Computed values

We ran RPBE//rev-vdW-DF2 on the surface reaction CH$_3$C(CH$_2$)$_2$NH$_2$_ads → CH$_3$C(CH)(CH$_2$)NH$_2$_ads + H_ads on single-crystal Pt(111) (remark: not checked against measurements) and found that its energy change of the surface reaction, each species adsorbed on its own is 0.79 eV.
When the reaction Al(C2H5)(Cp)* → Al(C2H5)* + (Cp)* on Al-terminated D023-ZrAl3(110) is calculated with r²SCAN+rVV10//rev-vdW-DF2 (remark: this method puts whole depositions too far uphill), the energy change of the surface reaction, each species adsorbed on its own is -0.35 eV.
We ran rev-vdW-DF2 on the reaction SiIOC(CH$_3$)(CHC(CH$_3$)(O))* → SiOC(CH$_3$)(CHC(CH$_3$)(O))* + I* at the Sc/Si-terminated ScSi(010) surface, with lattice constants c < a < b (remark: not checked against measurements) and found that its energy change of the surface reaction, each species adsorbed on its own is -0.90 eV.
When the reaction Al(C2H5)2(Cp)* → Al(C2H5)2* + (Cp)* on Al-terminated Ni2Al3(10-11) is calculated with rev-vdW-DF2 (remark: this method puts whole depositions too far uphill; an adsorbate's ring lies on the surface, and has nearly left its metal), the energy change of the surface reaction, each species adsorbed on its own is -0.47 eV.
We ran RPBE//rev-vdW-DF2 on the reaction AlCpI* → Al(Cp)* + I* on Al-terminated NiAl(100) (remark: this method puts whole depositions too far uphill; an adsorbate's ring lies on the surface, and has nearly left its metal) and found that its energy change of the surface reaction, each species adsorbed on its own is -0.32 eV.
We ran r²SCAN+rVV10//rev-vdW-DF2 on the reaction Si3H8* → SiH3SiH2SiH2* + H* on Si-terminated tetragonal WSi2(112) precovered with 4.8 CH3 per nm² (1.24 nm² cell) (remark: not checked against measurements) and found that its energy change of the surface reaction, each species adsorbed on its own is -0.10 eV.
We ran r²SCAN+rVV10//rev-vdW-DF2 on the reaction Ni(iPr-dad)2* → Ni(CH3CH(CH3)NCHCHNC(CH3)CH3)(iPr-dad)* + H* on Ni(111) (iPr-dad: 1,4-diisopropyl-1,4-diazabutadiene) (remark: this method puts whole depositions too far uphill; its magnetic state may differ from rev-vdW-DF2's; close to its periodic image, so may depend on the cell's size) and found that its energy change of the surface reaction, each species adsorbed on its own is -0.99 eV.
We ran rev-vdW-DF2 on r²SCAN+rVV10 geometries on the reaction Si-CH3 + H2S → Si-SH + CH4 of one molecule with one Si-CH3 bond in organosilicate glass (SiCOH) with one methyl group to three Si (modelled as Si30C10O55H30) (at one 1.84 Å bond picked as typical, with the attacked Si bonded to 3 O and 1 C, and the leaving C to 3 H and 1 Si at angles of 110°, 111° and 111° to the bond) (remark: the same calculation in r2SCAN+rVV10 missed its lab check on reaction energies; the glass is a bond-switching model) and found that its energy change on reaction (starting from the free gas and the empty glass, by-product lost to the gas phase, negative if energetically favoured) is -0.57 eV.
When the ligand transfer O* + BBr3 → O-BBr2* + Br*, which hands Br to a top Mg atom (originally bonded to 5 O) on unpassivated MgO(100) surface (simulation cell with a 1.41 nm² cross-section parallel to the surface) is calculated with rev-vdW-DF2//r²SCAN+rVV10 (remark: not checked against measurements; the ligand ends on another atom), the E(product) − E(separated reactants) is -1.41 eV.
When H$_2$O(ads) → OH(ads) + H(ads) on chd-precovered (1.2 nm⁻²) Ru(10-15) (1.69 nm² cell, chd: 1,3-cyclohexadiene) is calculated with RPBE//rev-vdW-DF2 (remark: not checked against measurements), the energy change of the surface reaction, each species adsorbed on its own is -0.77 eV.
When the reaction Si-C + HBr → Si-Br + H-C of one molecule with one Si-C bond in SiOCN (amorphous, 11 at% H, model formula Si$_{40}$O$_{40}$N$_{18}$C$_{10}$H$_{14}$) (3 typical bonds, averaged) is calculated with r²SCAN+rVV10 (remark: this method missed its lab check on reaction energies; the glass is a bond-switching model; many such bonds gave no path), the reaction energy relative to the gas-phase molecule and the pristine glass (negative = exothermic) is 0.53 eV.
We ran r²SCAN+rVV10//rev-vdW-DF2 on the reaction Cu(P(CH3)3)(Cp)* + H* → Cu(P(CH3)3)* + CpH* on Al/Cu-terminated θ-CuAl2(101) (remark: this method puts whole depositions too far uphill; a bond is so stretched that an adsorbate may be little more than its pieces) and found that its energy change of the surface reaction, each species adsorbed on its own is -0.69 eV.
We ran ωB97M-V//r²SCAN+rVV10 on the ligand transfer F* + BBr3 → Br* + BFBr2, which hands Br to a top Al atom (originally bonded to 5 F) on α-AlF$_3$(01-12), five-coordinated site (simulation cell with a 1.92 nm² cross-section parallel to the surface) (remark: not checked against measurements; the ligand ends on another atom) and found that its ΔE$_{rxn}$ from the most strongly bound state found to the separated products is 1.23 eV.
When the Cl-transfer step SiCl$_2$N(C(CH$_3$)(NCH(CH$_3$)$_2$))(CH(CH$_3$)$_2$)* → SiClN(C(CH$_3$)(NCH(CH$_3$)$_2$))(CH(CH$_3$)$_2$)* + Cl* on the Ni/Si-terminated NiSi(010) surface (axes b < a < c) is calculated with optB88-vdW//rev-vdW-DF2 (remark: not checked against measurements), the energy change of the surface reaction, each species adsorbed on its own is -0.35 eV.
When the reaction Si-H* + InCl3 → Si-InCl2* + HCl (ligand exchange on a hydrogen-ended surface) on hydrogen-passivated Si(100)-2×1 surface with one H bonded to each dimer Si atom (calculated in a cell of 1.18 square nanometers) is calculated with r²SCAN+rVV10 (remark: not checked against measurements; other bonds change too), the reaction energy after byproduct desorption, relative to the separated reactants is 0.01 eV, the reaction energy from isolated reactants to adsorbed products (before desorption) is -0.42 eV and the desorption energy of the gaseous byproduct is 0.43 eV.
When the step TiF$_4$* + SiCl$_3$* → TiF$_3$* + SiCl$_3$F* on the Si/Ti-terminated (131) facet of C54-TiSi$_2$ (axes a < b < c) is calculated with RPBE//rev-vdW-DF2 (remark: this method puts whole depositions too far uphill), the energy change of the surface reaction, each species adsorbed on its own is 0.97 eV.
When CH$_2$CNH* dissociation to CH$_2$CN* + H* on the RuAl(110) surface exposing both Al and Ru is calculated with RPBE//rev-vdW-DF2 (remark: not checked against measurements), the energy change of the surface reaction, each species adsorbed on its own is 0.04 eV.
We ran r²SCAN+rVV10 on the reaction O-H* + O-Zr(NEtMe)3* → (O)2Zr(NEtMe)2* + HNEtMe (later ligand exchange; following O-H* + Zr(NEtMe)4 → O-Zr(NEtMe)3* + HNEtMe; the grafted Zr is bonded to one O and one OH of the surface) on amorphous Ta2O5 with 4.7 OH per nm² (1.27 nm² cell) (remark: not checked against measurements; may be largely strain; one patch of a glass that a learned potential made) and found that its reaction energy ΔE$_r$ to the isolated products is -0.02 eV, its surface reaction energy excluding product desorption is -1.16 eV and its desorption energy E$_{des}$ (gaseous product) is 1.14 eV.
We ran optB88-vdW//rev-vdW-DF2 on the reaction Al(dmap)Cl* → AlCl* + dmap* on Al/Cu-terminated η2-CuAl(001) (axes b < c < a) (dmap: 1-dimethylamino-2-propoxide) (remark: this method puts whole depositions too far uphill) and found that its energy change of the surface reaction, each species adsorbed on its own is 0.51 eV.
We ran HSE06-D3(BJ)//r²SCAN+rVV10 on the reaction O-H* + Ga(NMe2)3 → O-Ga(NMe2)2* + HNMe2 (first ligand exchange) on hydroxylated α-Al$_2$O$_3$(0001), with 15.3 bridging OH per nm² (calculated in a cell of 1.37 square nanometers) (remark: not checked against measurements; other bonds change too) and found that its reaction energy after byproduct desorption, relative to the separated reactants is -1.09 eV, its reaction energy from isolated reactants to adsorbed products (before desorption) is -1.76 eV and its desorption energy of the gaseous byproduct is 0.67 eV.
When the reaction H* + H* → H2(g) (recombinative desorption) at two bonded surface atoms (Ga-H and As-H) on In$_{0.5}$Ga$_{0.5}$As (110) surface, otherwise clean (cell cross-section 1.46 nm² parallel to the surface) is calculated with RPBE//r²SCAN+rVV10 (remark: not checked against measurements; one random arrangement of the alloy), the reaction energy ΔE$_r$ to the isolated products is -0.25 eV, the surface reaction energy excluding product desorption is -0.20 eV and the desorption energy E$_{des}$ (gaseous product) is -0.05 eV.
We ran PBE0-D3(BJ) on r²SCAN+rVV10 geometries on the reaction Al-N + H2 → Al-H + H-N of one molecule with one Al-N bond in a-Al$_3$O$_3$N (attack at Al bearing 1 O and 3 N, at one 2.04 Å bond selected for a low-energy TS, leaving N attached to 4 Al with its other bonds at 107°, 110° and 112° to this one) (remark: the same calculation in r2SCAN+rVV10 missed its lab check on reaction energies; a learned potential made the glass; the search is unsure in glasses with a metal) and found that its reaction energy relative to the gas-phase molecule and the pristine glass (negative = exothermic) is 0.09 eV.
We ran r²SCAN+rVV10 on the reaction CH3* + H* → CH4(g) (recombinative desorption) at facing atoms of two dimer rows (Ge-CH3 and Ge-H) on otherwise H-covered Ge(001) with a (2×1) reconstruction (cell cross-section 2.56 nm² parallel to the surface) (remark: not checked against measurements) and found that its reaction energy ΔE$_r$ to the isolated products is 1.33 eV, its surface reaction energy excluding product desorption is 1.18 eV and its desorption energy E$_{des}$ (gaseous product) is 0.15 eV.
When the reaction MoH2Cp2* → MoHCp2* + H* on Mo/Si-terminated tetragonal MoSi2(110) is calculated with RPBE//rev-vdW-DF2 (remark: this method puts whole depositions too far uphill), the energy change of the surface reaction, each species adsorbed on its own is 0.31 eV.
We ran r²SCAN on r²SCAN+rVV10 geometries on the reaction Si-O + NH3 → Si-NH2 + H-O of one molecule with one Si-O bond in a-ZrSiO$_4$ (3 typical bonds, averaged) (remark: the same calculation in r2SCAN+rVV10 missed its lab check on reaction energies; a learned potential made the glass; the search is unsure in glasses with a metal) and found that its reaction energy relative to the gas-phase molecule and the pristine glass (negative = exothermic) is 1.30 eV.
When the reaction CO* → C* + O* on Al-terminated γ-TiAl(110) precovered with 13.9 N per nm² (1.37 nm² of surface per periodic cell) is calculated with r²SCAN+rVV10//rev-vdW-DF2 (remark: not checked against measurements; the surface itself rearranges; the layer rearranges into a higher form than its reference, and a lower one may exist; the layer rearranges into a lower form than its reference; an adsorbed state may be short-lived; the layer has a lower arrangement that the search missed; may include a further rebuilding of the surface; the slab's lower magnetic state isn't used), the energy change of the surface reaction, each species adsorbed on its own is -2.08 eV.
When the surface reaction HCOOH_ads → COOH_ads + H_ads on Ir(211) with 12.8 × 10¹⁴ cm⁻² of preadsorbed F (1.09 nm² of surface per periodic cell) is calculated with RPBE//rev-vdW-DF2 (remark: not checked against measurements), the energy change of the surface reaction, each species adsorbed on its own is 0.12 eV.
When the reaction Sn-O + H2O → Sn-OH + H-O of one molecule with one Sn-O bond in a-ZnSnO$_3$ (minimum from a search over such bonds) is calculated with PBE0-D3(BJ) on r²SCAN+rVV10 geometries (remark: the same calculation in r2SCAN+rVV10 missed its lab check on reaction energies; a learned potential made the glass; the search is unsure in glasses with a metal; the attacked bond doesn't fully break), the reaction energy relative to the gas-phase molecule and the pristine glass (negative = exothermic) is -0.15 eV.
When the reaction Si-C + CH3OH → Si-OCH3 + H-C of one molecule with one Si-C bond in hydrogen-free a-SiOC containing 9 at.% carbon (Si$_{42}$C$_{10}$O$_{64}$ cell) (reaction at Si having 2 Si–O and 2 Si–C bonds, cleaving a representative 1.92 Å bond to C that is 4-fold coordinated by Si at 100°, 110° and 113° to the cleaved bond) is calculated with r²SCAN on r²SCAN+rVV10 geometries (remark: the same calculation in r2SCAN+rVV10 missed its lab check on reaction energies; the glass is a bond-switching model), the reaction energy relative to the gas-phase molecule and the pristine glass (negative = exothermic) is 2.18 eV.
When the etch step COF2(g) → COF (on 1 O and 1 Ti) + F (on 1 Ti) (COF2 breaking its C-F bond) on pristine anatase TiO$_2$(001) (simulation cell with a 1.28 nm² cross-section parallel to the surface) is calculated with ωB97M-V//r²SCAN+rVV10 (remark: not checked against measurements; the surface is metastable, as it has a lower form), the E(product) − E(separated reactants) is -2.98 eV.
When COOH* → CO$_2$* + H* on Si-terminated HfSi(210) (b < c < a) is calculated with rev-vdW-DF2 (remark: not checked against measurements), the energy change of the surface reaction, each species adsorbed on its own is -0.70 eV.
We ran rev-vdW-DF2 on the reaction MoCp2Cl* + AlH3Cl* → MoHCp2Cl* + AlH2Cl* on Mo(110) (remark: this method puts whole depositions too far uphill; an adsorbate's ring lies on the surface, and has nearly left its metal; a bond is so stretched that an adsorbate may be little more than its pieces) and found that its energy change of the surface reaction, each species adsorbed on its own is -0.50 eV.